DFT results

Calculations on Rb2TeO2F4 in I4/m, tetragonal with DFT (PBEsol) yield an atomic volume of 19.4 Å^3/atom.
With DFT (PBEsol), we obtain for Cu5Zn in P4/mmm, tetragonal an atomic volume of 11.6 Å^3/atom.